{"formula": "zinc-blende CSi", "case": "substitutional Ta impurity at the C site (TaC), charge +3, Ta relaxed off the site, like an interstitial beside a vacancy", "xc": "PBEsol (partly with r2SCAN force constants) + T-matrix", "remark": "not checked against measurements; the defect's scattering is probably a little low; a charged defect's resonance can depend on the cell's size", "lowest resonant phonon-scattering frequency, sharp or broad, from the scattering phase shifts [THz]": 3.3}
{"formula": "β-Si3N4", "sg": "P63/m", "case": "Ge on Si's site next to interstitial H, net spin 0 μB at charge +1 and 1 μB at charge 0", "xc": "DD-r2SCAN", "remark": "it has rearranged away from the named sites; one charge is never the lowest (negative U); one vibration describes it poorly; the carrier changes its orbital on the way; from an extrapolated curve; such barriers missed their lab check, and real ones can be far lower", "Marcus activation energy for electron capture by the defect in charge state +1 [eV]": 0.03, "Marcus activation energy for hole capture by the defect in charge state 0 [eV]": 0.05}
{"formula": "the reaction Cu(P(CH3)3)(acac)(g) + [AlCl3]2(g) + 2 H2(g) → CuAl(s) + Al(acac)Cl2(g) + P(CH3)3(g) + 4 HCl(g)", "case": "acac: acetylacetonate", "xc": "r2SCAN+rVV10//rev-vdW-DF2", "remark": "this method missed its lab check, putting depositions too far uphill", "ZPE-uncorrected reaction energy (electronic energies only) [eV]": 2.37, "thermodynamic driving force as ΔG of reaction at 200 °C, each gas at 1 bar [eV]": 1.01, "thermodynamic driving force as ΔG of reaction at 300 °C, each gas at 1 bar [eV]": 0.74, "thermodynamic driving force as ΔG of reaction at 400 °C, each gas at 1 bar [eV]": 0.48}
{"formula": "activated complex in the gas-phase protolytic reaction Co(CH2CHCH2)(CO)3 + (CH3)2NNH2 → Co(CH3N(CH3)NH)(CO)3 + CH3CHCH2", "case": "singlet path", "xc": "ωB97X-D3(BJ)", "Co···C separation in the bond undergoing cleavage [Å]": 2.22, "Co-C Mayer bond order (breaking bond)": 0.73, "H···N separation in the bond undergoing cleavage [Å]": 1.33, "H-N Mayer bond order (breaking bond)": 0.36, "r_Co–N (forming bond) [Å]": 1.93, "Co–N Mayer bond order (forming bond)": 0.68}
{"formula": "bare 2×2 adatom–rest-atom reconstructed (111) face of Si", "case": "surface Si atom (bonded to 3 Si, and to Cl of the adsorbate; 1.3 Å below the adsorbate-free surface's top heavy atom) beside reacted AlMe2Cl (split into CH3AlCl (on Si) and CH3 (on Si)), coverage 0.65 per nm²", "xc": "HSE06 ΔSCF on r2SCAN+rVV10 geometries", "remark": "its lab check passed, but had no case like this; the real surface's full reconstruction is left out; other products may be lower", "Si 2p3/2 BE (vs. E_vac of the adsorbate-free surface, one-point calibration to experiment) [eV]": 105.21, "Si 2p3/2 binding energy shift relative to the substrate peak [eV]": 1.11}
{"formula": "Ir(cyclo[CCH2CH2CHCHCH2CH2CH])(MeCp)* → Ir(MeCp)* + cyclo[CCH2CH2CHCHCH2CH2CH]* on Ir(211)", "xc": "harmonic transition-state theory on RPBE//rev-vdW-DF2", "remark": "an adsorbate's ring lies on the surface, and has nearly left its metal", "base-10 logarithm of the forward reaction rate constant in s⁻¹ at 200 °C": 12.4, "base-10 logarithm of the forward reaction rate constant in s⁻¹ at 300 °C": 12.5, "base-10 logarithm of the forward reaction rate constant in s⁻¹ at 400 °C": 12.5}
{"formula": "cleavage of the Zn–Se bond by HCl in water for the Zn(OH)(H2O)2-SeH cluster model of ZnSe", "case": "3 further explicit waters, etchant at 1 mol/L, its parts already together, a path on which the metal first binds the new group", "xc": "ωB97M-V/SMD//B3LYP-D4", "remark": "this method missed its lab check; the metal has fewer neighbors than in many solids, so may react far more easily than its film; the metal may hold too few waters; ωB97M-V's barriers on metals are below measured ones", "ΔG‡ at 25 °C (maximum rise in G from the reactants or any prior minimum) [kJ mol⁻¹]": 56.0, "log10(k_Eyring/s⁻¹) per bond at 25 °C with 1 mol/L pre-associated etchant": 3.0}
{"formula": "dissociation of adsorbed SiH4 into adsorbed SiH3 and adsorbed H on the Si-terminated (111) surface of CoSi2 precovered with 3.4 ethylcyclopentadienyl (EtCp) per nm²", "case": "1.49 nm² cell", "xc": "harmonic transition-state theory on optB88-vdW//rev-vdW-DF2", "remark": "the same calculation in rev-vdW-DF2 missed its lab check on clean surfaces' barriers; the layer has a lower arrangement that the search missed; the barrier may be too high, as the path starts above the reactants' lowest state; DFT didn't follow the whole path", "base-10 logarithm of the forward reaction rate constant in s⁻¹ at 200 °C": 2.8, "base-10 logarithm of the forward reaction rate constant in s⁻¹ at 300 °C": 4.2, "base-10 logarithm of the forward reaction rate constant in s⁻¹ at 400 °C": 5.1, "base-10 logarithm of the reaction probability per incident gas molecule at 300 °C, if not blocked by the layer": -7.1}
{"formula": "wurtzite GaN", "sg": "P63mc, no. 186", "case": "Si–Be complex (SiGa–BeGa), charge 0, atom: Be with 4 N at 1.77 to 2.02 Å, part of the defect", "xc": "r2SCAN ΔSCF", "remark": "such values missed their lab check, which had only other elements", "Be 1s XPS chemical shift vs. Be on the Ga site (q = -1) [eV]": 0.61}
{"formula": "Ru(dmbd)(CO)3 adsorbed on Ru(0001) precovered with 7.5 CO per nm²", "case": "1.59 nm² cell, dmbd: 2,3-dimethylbutadiene", "xc": "rev-vdW-DF2", "remark": "this method missed its lab check on clean surfaces", "surface binding energy of the adsorbate, E_b (negative if bound) [eV]": -3.32}
{"formula": "reaction TiI4(g) + 3/2 Si3H8(g) → TiSi2(s) + SiI4(g) + 3 H2(g) + 3/2 SiH4(g)", "xc": "rev-vdW-DF2", "remark": "this method missed its lab check, putting depositions too far uphill", "ZPE-uncorrected reaction energy (electronic energies only) [eV]": -0.50, "thermodynamic driving force as ΔG of reaction at 200 °C, each gas at 1 bar [eV]": -1.83, "thermodynamic driving force as ΔG of reaction at 300 °C, each gas at 1 bar [eV]": -2.07, "thermodynamic driving force as ΔG of reaction at 400 °C, each gas at 1 bar [eV]": -2.32}
{"formula": "AbC AcB-stacked PtSSe on ZrS2, with PtSSe ordered S-Pt-Se from the bottom", "case": "sites lettered from the bottom, anions in capitals, strained to a common lattice", "xc": "DFT-LDA", "remark": "not checked against measurements", "theoretical band gap [eV]": 0.57}
{"formula": "prereaction complex for gas-phase formation of WOCl2F2 and HCl from WOCl3F and HF by protonolysis", "case": "singlet", "xc": "ωB97M-V//ωB97X-D3(BJ)", "remark": "not checked against measurements", "enthalpy at 298 K with respect to the infinitely separated reactants [kJ mol⁻¹]": -32.4}
{"formula": "amorphous In-Ga-Zn oxide (In:Ga:Zn = 1:3:6)", "case": "O atom (bonded to 1 In, 1 Ga and 2 Zn; 2.79 Å from the defect) at interstitial H (charge -1; as H on metal; nearest metals In at 1.8 Å, Zn at 1.9 Å, Zn at 2.5 Å, Zn at 3.0 Å and Zn at 3.0 Å)", "xc": "LAK on r2SCAN geometries", "remark": "such values missed their lab check; a learned potential made the glass; usually not the lowest form at this charge", "C_Q(¹⁷O) [MHz]": 3.20}
{"formula": "amorphous HfO2 on amorphous InGa3Zn2O8", "case": "O atom (bonded to 1 Zn at 1.97 Å and 3 Hf at 2.00 to 2.58 Å; 3.6 Å from the defect's centre; 1.6 Å into the amorphous HfO2 from the interface) at an O vacancy (charge +2; 1.1 Å into the amorphous HfO2 from the interface) in a stack", "xc": "r2SCAN ΔSCF on HSE06 geometries", "remark": "atoms' shifts narrowly missed their lab check; one small model of the interface; includes a wider rearrangement of the stack", "ΔBE (O 1s, same atom, with defect minus without) [eV]": 0.65}
{"formula": "gaseous Fe(CO)2(NO)2", "case": "name: dicarbonyldinitrosyliron", "xc": "G0W0@ωB97X-D3(BJ)//ωB97X-D3(BJ)", "remark": "not checked against measurements; spin-contaminated", "binding energy of occupied level 25, counted from the highest, with levels of like energy grouped [eV]": 35.7, "binding energy of occupied level 26, counted from the highest, with levels of like energy grouped [eV]": 36.3}
{"formula": "rutile GeO2", "case": "substitutional Ag impurity at the Ge site (AgGe), net spin 1 μB at charge 0 and 2 μB at charge -1", "xc": "HSE06 + one-dimensional multiphonon theory", "remark": "other routes probably dominate; such values missed their lab check badly, and real capture can be far faster", "electron-capture cross section of the 0 charge state at 300 K, direct multiphonon process [cm²]": 3.8e-23, "electron-capture cross section of the 0 charge state at 150 K, direct multiphonon process [cm²]": 3e-23, "electron-capture cross section of the 0 charge state at 450 K, direct multiphonon process [cm²]": 7.7e-23, "electron trapping coefficient at 300 K via direct multiphonon emission, trap charge state 0 prior to capture [cm³/s]": 8.6e-16, "activation energy of the electron capture cross-section near 300 K, charge state 0 [eV]": 0.03}
{"formula": "cubic C", "sg": "Fd-3m, no. 227", "case": "Na substitutional (NaC), net spin 3 μB at charge 0 and 2 μB at charge -1", "xc": "hybrid DFT (HSE06)", "remark": "the spin is unsure; such energies were too low in their lab check", "E_em^vert (e⁻ capture, initial q = 0) [eV]": 1.88, "vertical optical transition energy for electron ionization at q = -1 [eV]": 2.09, "vertical luminescence energy for valence-band hole capture, initial defect charge -1 [eV]": 3.20, "E_abs for hole photoemission to the valence band from q = 0 (vertical) [eV]": 3.42}
{"formula": "HfZrO4", "sg": "Pc", "case": "Ag on Hf's site, net spin 0 μB at charge -1 and 1 μB at charge -2", "xc": "HISS", "remark": "this method missed its lab check", "E(1-/2-) - E_VBM [eV]": 2.10, "E_CBM - E(1-/2-) [eV]": 4.39}
{"formula": "gas-phase dissociative ionization e⁻ + TiCl3(hfac) → TiCl2(hfac)⁺ + Cl + 2 e⁻", "case": "hfac: hexafluoroacetylacetonato", "xc": "ωB97M-V//ωB97X-D3(BJ)", "remark": "not checked against measurements", "thermochemical threshold at 0 K [eV]": 10.85}
{"formula": "monolayer of MoS2, then modified (S replaced by 2 O: 2.9 per nm²)", "case": "recoil ejection of MoO from the surface, kick along the outward normal to the group MoO as a whole, which has 1 Mo-S and 3 Mo-O bonds to the surface and whose Mo lies 1.53 Å below the highest atom, 1.40 nm² cell at 0 K", "xc": "r2SCAN molecular dynamics", "remark": "not checked against measurements; may be off, as the trajectory didn't conserve energy well; the threshold for a recoil of one of its atoms alone could be quite different", "threshold kick energy for the Mo to escape as MoO3S [eV]": 8.96}
{"formula": "amorphous phase of In-Ga-Zn-O with 1:2:1 cation stoichiometry", "case": "O atom (bonded to 3 In and 1 Ga; 3.86 Å from the defect) at interstitial H (charge +1; as a hydroxyl; nearest metals Zn at 2.4 Å, Ga at 2.5 Å, In at 2.7 Å, Zn at 2.8 Å and Zn at 2.9 Å)", "xc": "DFT (r2SCAN)", "remark": "not checked against measurements; a learned potential made the glass; without the cell's charged background, about 0.2 eV higher per unit of positive charge; with the core hole its sign may differ", "initial-state oxygen 1s core-electron binding energy minus its mean value in the film without defects [eV]": 0.22, "change in the atom's initial-state O 1s binding energy on introducing the defect [eV]": 0.02}
{"formula": "amorphous In-Ga-O with In:Ga = 1:5", "case": "O atom (bonded to 3 Ga; to 2 Ga without the defect; 3.50 Å from the defect) at interstitial H (charge +1; as a hydroxyl; nearest metals Ga at 2.3 Å, Ga at 2.5 Å, Ga at 2.6 Å, Ga at 2.7 Å and Ga at 2.9 Å)", "xc": "HSE06 on r2SCAN geometries", "remark": "such values missed their lab check; a learned potential made the glass", "C_Q(¹⁷O) [MHz]": 6.13}
{"formula": "Mg_Ga substitutional defect near the Si3N4/GaN interface, polar-face model", "case": "0.9 Å into the GaN from interface 1, the Ga face, (0001), of GaN against Si3N4", "xc": "hybrid DFT (HSE06)", "remark": "one site in one model; this method missed its lab check", "(0/-1) charge transition level above the VBM of GaN [eV]": 1.00}